Calculated properties

DFT-r2SCAN gives Sc6SeS5 (C2/m) a net magnetic moment μ of 0.00 μB per atom.